DFT results

Compound & Space group & Case & Functional & E$_{surf}$ [J m-2] \\
\hline
Bi(N3)3 & P-1 & (111) surface & r2SCAN meta-GGA & 0.19 \\